Simulation summary

1. Y2Fe2In (space group Cmmm), -0.8% biaxial strain in the (010) plane: DFT (PBEsol) DOS within ~0.2 eV of E_F 0.965 states/eV per atom, energy difference ΔE with respect to the unstrained lattice 1.282 meV per atom, average of the two in-plane principal stresses (tension taken as positive) -1.232 GPa
2. MnGa2Al6 (space group #189): hybrid DFT (HSE06) (remark: doubtful) DOS within ~0.2 eV of E_F 0.232 states/eV per atom